DFT results

crystal & symmetry & theory & volume [Å³ per atom] \\
\hline
Mg$_{3}$Sn$_{3}$S$_{4}$Se$_{2}$ & P3m1 & DFT (r2SCAN) & 22.0 \\